C24H32FeN8O4 [P-1]
functional: r2SCAN+rVV10
electron effective mass parallel to the layers: 2.9 m_0
electron effective mass for density of states calculations: 9.8 m_0
electron effective density of states (Nc) at room temperature: 7.7e+20 per cm³
energy distance to the next-lowest conduction band with the same spin orientation: 0.00 eV
DOS effective mass m*_DOS (holes): 11 m_0
effective valence band density of states (300 K): 8.9e+20 per cm³

CrRh4Al3 [Pmmm]
functional: r2SCAN
fractional change in magnetic moment per fractional change in volume: 0.66
bulk modulus B: 207 GPa